DFT results

[hybrid DFT (HSE06)] In2Al3As5 (I-4m2): mean atomic volume = 25.0 Å^3/atom
[DFT (r2SCAN)] hexagonal ScZrSnN (P6_3mc, hexagonal): electronic DOS in a window of about ±0.2 eV centered on the Fermi energy = 0.377 states/eV per atom
[r2SCAN+rVV10] trigonal Ti3TeSe5 (P31m, trigonal): formation energy per atom = -1.23 eV/atom
[hybrid DFT (HSE06)] hexagonal K2NaBi (P6_3/mmc, hexagonal), -3% isotropic strain within the (0001) plane: calculated bandgap energy = 0.40 eV
[DFT (PBEsol)] MoAgPt (I4mm) (remark: doubtful): bare c-axis plasma frequency ω_p,c = 4.622 eV
[DFT (r2SCAN)] tetragonal Zr3AgZn2 (P4mm, tetragonal): density ρ = 7.413 g cm⁻³, mean distance to the closest neighbouring atom = 2.835 angstrom, length of lattice vector a = 3.175 angstrom, c-axis length = 11.39 angstrom, average nearest-neighbor distance at the 14-coordinate Ag site = 3.069 angstrom
[TPSSh] hexagonal Na3Sb (P63/mmc), at 2 GPa: calculated E_g (direct) = 1.275 eV [experimental value: Na3Sb (hexagonal, Na3As type, P63/mmc): band gap = 1.1 eV (n-type)]
[DFT (r2SCAN)] Ag2CoBr4 (I-42m): formation energy per atom = -0.63 eV/atom
[DFT (PBEsol)] Pb6SiO8 (F-43m): formation energy per atom = -1.50 eV/atom
[r2SCAN+SOC] rhombohedral SrAg4Sb2 (R-3m, rhombohedral), +2% [11-20] uniaxial strain: electronic DOS in a window of about ±0.2 eV centered on the Fermi energy = 0.114 states/eV per atom
[DFT (PBEsol)] hexagonal PtZn2Ga (P6_3/mmc, hexagonal): mean atomic volume = 15.4 Å^3/atom
[DFT (r2SCAN)] monoclinic YIn2Sc3O6 (C2/m, monoclinic): density ρ = 4.834 g cm⁻³, mean distance to the closest neighbouring atom = 2.089 angstrom, length of lattice vector a = 5.942 angstrom, b-axis length = 10.30 angstrom, c-axis length = 6.480 angstrom, conventional unit-cell parameter β = 107.8 deg
[MACE-MPA-0 (machine-learned potential)] rhombohedral IrRh (R-3m, rhombohedral): mean atomic volume = 14.2 Å^3/atom
[DFT (LDA)] L12 Pt3In: electronic DOS in a window of about ±0.2 eV centered on the Fermi energy = 0.730 states/eV per atom, mean magnitude of the group velocity on the Fermi surface = 4.049 10⁵ m/s
[DFT (r2SCAN)] W3MoRu2 (P4/mmm): formation energy per atom = 0.24 eV/atom
[DFT (PBEsol)] HgMg3Se3Te (P3m1): electron effective mass m* = 0.10 m0